PBEsol ΔSCF on r2SCAN+rVV10 geometries run on pristine am-HfO2 surface, surface O atom (bonded to 2 Hf; 0.5 Å below the surface's top heavy atom; one of 2 alike) (remark: its lab check passed, but had no case like this; one small patch, and a learned potential made the glass) finished: vacuum-referenced O 1s core-level binding energy calibrated against one experimental peak = 534.75 eV, ΔBE(O 1s) vs. the substrate peak = -1.03 eV
PBEsol ΔSCF on r2SCAN+rVV10 geometries run on amorphous Al2O3 with 7.2 OH groups/nm², surface O atom (bonded to H and Al, and to Mo of the adsorbate; 0.5 Å below the adsorbate-free surface's top heavy atom) beside intact adsorbed MoOCl4, surface coverage 0.90 nm⁻² (remark: its lab check passed, but had no case like this; one small patch, and a learned potential made the glass; the surface is metastable, as it has a lower form) finished: O 1s core-level binding energy (CLBE, from the surface's pre-adsorption vacuum level, aligned to one measured peak) = 536.92 eV, ΔBE(O 1s) vs. the substrate peak = 0.87 eV
r2SCAN ΔSCF on r2SCAN+rVV10 geometries run on (101) face of alpha-cristobalite SiO2 carrying 4.9 hydroxyls per square nanometre as single silanols, O atom (in Cl3H2HfO3Sn; bonded to Sn and Hf; accepting an H bond from O) of the adsorbed product of the step Sn-O-H* + HfCl4 → Sn-O-HfCl3* + HCl (earlier: SnCl4 binds at O-H and loses Cl as HCl, then H2O replaces the grafted group's Cl with OH, releasing HCl (three times)), surface coverage 0.61 nm⁻² (remark: its lab check passed, but had no case like this; the product may have lower forms) finished: O 1s core-level binding energy (CLBE, from the surface's pre-adsorption vacuum level, aligned to one measured peak) = 536.73 eV, ΔBE(O 1s) vs. the substrate peak = -1.24 eV, O 1s initial-state shift vs. the substrate line = -0.06 eV, final-state contribution to the O 1s core-level shift relative to the substrate peak = -1.18 eV